fluorinated m-ZrO$_{2}$($\bar{1}$11) with 18.0 F/nm², reaction Zr* + 4 F* + 3 Hhfac(g) → Zr vacancy + ZrF(hfac)3(g) + 3 HF(g) at a top Zr atom (originally bonded to 6 F; already out on the surface, 6.4 Å from its lattice site), 1.33 nm² supercell with the surface rebuilt
functional: ωB97M-V//r2SCAN+rVV10
remark: r2SCAN+rVV10 missed its lab check on which materials etch; the surface has many rebuilt forms, and lower ones may exist; the surface is metastable, as it has a lower form
overall reaction energy per atom removed: 1.90 eV